Simulation summary

Compound  Symmetry  Theory  Remark  Energy of formation [eV/atom]
Ca3MgO4  Pmmm  HSE06  -  -2.9
MgAuIn  F-43m  LDA  -  -0.4
CsBaBr3  Pnma  optPBE-vdW  -  -2.4
Mg2HgZn3O6  P3m1  MS2  doubtful: it includes the strain energy of another functional's geometry  -1.7